First-principles data

W₂C (space group P3̄1m), diffusion of interstitial Ag | RPBE on r²SCAN geometries (remark: not checked against measurements) | in-plane migration barrier, (001) plane: 1.44 eV | upper bound on the 3D migration barrier: 3.23 eV | formation energy of the highest transition state for Ag migration, referenced to bulk Ag: 7.61 eV
Ir monovacancy on the Si termination of MnP-type IrSi(011), non-reconstructed surface, lowest-γ termination | RPBE (remark: the same calculation in r2SCAN missed its lab check on pure metals' adatoms; the perfect crystal would probably distort at 0 K; a lower path may exist; the crystal distorts easily, so it may depend on the cell) | Em (∥ [100]): 1.84 eV | migration barrier perpendicular to [100]: 2.42 eV